DFT results

Formula; Symmetry; Method; Result
GaNiFe6N; F-43m, No. 216; r2SCAN; theoretical electronic band gap 0.0 eV
Sr2SeF2(01-11) surface; P-3m1, No. 164; r2SCAN; ionisation energy 4.5 eV
ordered Ba0.5Sr0.5TiSiO5; Pc, No. 7; r2SCAN; magnetic moment 0.0 μB per atom
CaBaSi; P4/nmm, No. 129; r2SCAN; cell volume per atom 34 A^3/atom